According to LDA, rhombohedral GeSe has a G$_{Hill}$ of 35.81 GPa, a modulus of elasticity (Hill average) of 87.89 GPa, an elastic modulus C$_{11}$ of 123.6 GPa, an elastic modulus C$_{12}$ of 27.17 GPa and an elastic modulus C$_{13}$ of 34.87 GPa.